Simulation summary

## α-quartz SiO2(0001) (9.7 geminal silanols per nm²) with 9.7 OH per nm² replaced by Cl, one impact of a neutral 25 eV Ar atom, incident along the normal, on a line that passes 1.93 Å from Cl 0.7 Å above the top and 0.54 Å from O 1.4 Å below the top, slab at 0 K, depths below the host's highest atom, negative above it
r²SCAN molecular dynamics results
remark: the total energy wasn't well conserved; one trajectory, not a mean
projectile's kinetic energy 1.2 fs into the simulation: 25.02 eV
projectile's kinetic energy 7.1 fs into the simulation: 24.96 eV
projectile's kinetic energy 13 fs into the simulation: 24.55 eV
projectile's kinetic energy 19 fs into the simulation: 23.19 eV
projectile's kinetic energy 25.1 fs into the simulation: 21.11 eV
projectile's kinetic energy 31.4 fs into the simulation: 18.90 eV

## amorphous InGaZnO_x (In/Ga/Zn molar ratio 2/3/1), O atom (neighbours Zn at 1.93 Å (which has 4 O), In at 2.10 Å (5 O), In at 2.16 Å (5 O); 2.26 Å from the defect) at an O vacancy holding one H (charge +1; as H on metal; the missing O was bonded to 2 In and 1 Ga; nearest metals Ga at 1.9 Å, In at 1.9 Å, In at 2.5 Å, Ga at 2.9 Å and Zn at 3.0 Å)
LAK ΔSCF on r²SCAN geometries results
remark: not checked against measurements; a learned potential made the glass; without the cell's charged background, about 0.2 eV higher per unit of positive charge
O 1s BE shift vs. mean O BE of the defect-free film: 0.25 eV

## clean Ag(111), C atom (in C2H5; bonded to 3 H and C) of the adsorbed product of the step ZnEt2 → ZnEt* + Et*, coverage 0.87 per nm²
RPBE ΔSCF on r²SCAN+rVV10 geometries results
remark: not checked against measurements; the product may have lower forms
ΔBE (C 1s, adsorbate-free surface WF added) vs. C bonded to 3 H and C in DEZn gas: -1.90 eV

## splitting of surface-bound SiH2I2 into adsorbed SiH2I and one iodine adatom on the silicon-terminated (10-12) face of NbSi2 precovered with 9.1 chlorine atoms per square nanometer, 1.53 nm² cell
RPBE//rev-vdW-DF2 results
remark: the surface itself rearranges; the layer rearranges into a lower form than its reference; it may split as it lands; the layer has a lower arrangement that the search missed; counts from the reactant's rearranged layer; the top may be too high, as its layer is in a higher form than the reactant's; the search may have missed a lower arrangement of the layer; may include a further rebuilding of the surface; the reactant is unbound in this method, so this means little
E_a from the adsorbed reactant: 4.03 eV

## V-for-Zr substitution in amorphous Zr41Si11N48, mean over sites
RPBE on r²SCAN geometries results
remark: not checked against measurements; a learned potential made the glass
substitutional energy with respect to bulk vanadium and bulk zirconium: 1.64 eV

## cristobalite-like germanium(IV) selenide [I-42d], interstitial iron (Fe_i)
HSE06 results
remark: a lower state may be missing; less sure for a partly filled d or f shell; the host's gap may be too narrow; this method missed its lab check
trap level E_t − E_v (2+/+): 1.06 eV
trap depth E_c − E_t (2+/+): 1.39 eV
trap level E_t − E_v (+/0): 1.97 eV
trap depth E_c − E_t (+/0): 0.48 eV

## W [Im-3m], step along [010] on the (100) surface, unreconstructed, one layer high, from the vicinal (701) surface with terraces 11.1 Å wide, for the W atom with 11 neighbours within 3.28 Å
PBEsol results
outward relaxation perpendicular to the vicinal surface relative to the bulk-terminated position: 0.02 Å
average relative bond-length change Δd/d_bulk: -0.9 %
centroid of the occupied d-projected DOS with respect to E_F: -2.54 eV

## tetragonal tungsten silicide (WSi2) [I4/mmm], interstitial osmium diffusion
r2SCAN results
remark: not checked against measurements; may not be converged with the cell's size
highest saddle-point energy along the Os diffusion path relative to bulk Os: 9.30 eV

## monoclinic hafnium(IV) oxide, carbon–zirconium defect pair (C_O–Zr_Hf), charge +3, spin 1/2, on the O site with 3 Hf at a mean 2.08 Å, about C1 symmetry, nucleus: O with 1 C at 1.38 Å, 1 Hf at 2.19 Å and 1 Zr at 2.22 Å, 1.38 Å from the atom with the most spin
r²SCAN on HSE06 geometries results
¹⁷O quadrupolar coupling constant C_Q: -7.36 MHz
site spin magnetisation (Voronoi-cell integration): 0.104 electrons

## amorphous-phase HfF4, ligand transfer F* + SnCl4 → Cl* + SnFCl3, which hands Cl to a top Hf atom (originally bonded to 6 F), 1.39 nm² cell
transition-state theory on ωB97M-V//r²SCAN+rVV10 results
remark: r2SCAN+rVV10 missed its lab check on barriers; a higher saddle may lie on the way; a lower path may exist; one site of one small amorphous model; the products lie above the transition state
log10 of the rate of passing over the activation barrier in s⁻¹ per available site, gas reactant at 1 Torr, 250 °C: 3.9
log10 of the rate of passing over the activation barrier in s⁻¹ per available site, gas reactant at 1 Torr, 350 °C: 3.3
base-10 logarithm of the forward rate constant in s⁻¹ at 150 °C, with the adsorbed state as the initial state: 8.0
base-10 logarithm of the forward rate constant in s⁻¹ at 250 °C, with the adsorbed state as the initial state: 8.8
base-10 logarithm of the forward rate constant in s⁻¹ at 350 °C, with the adsorbed state as the initial state: 9.4

## trigonal tantalum heminitride (Ta2N) [P-31m], calcium replacing tantalum (Ca_Ta), rich limits set by the pure elements or spontaneous vacancies, ignoring other compounds
r2SCAN results
remark: not checked against measurements
heat of solution of bulk calcium at the Ta-rich limit: 1.49 eV
heat of solution of bulk calcium at the N-rich limit: -0.06 eV

## amorphous phase of In2O3, one He atom, at one cell's lowest site, centred 2.41 Å from the nearest atom of the undisturbed glass, closest contact He to O 2.50 Å
r²SCAN+rVV10 results
remark: not checked against measurements; a learned potential made the glass
binding energy of the dissolved species in the host (free gas as zero, negative if bound): 0.19 eV
zero-point energy (ZPE) contribution to the energy of solution: 0.04 eV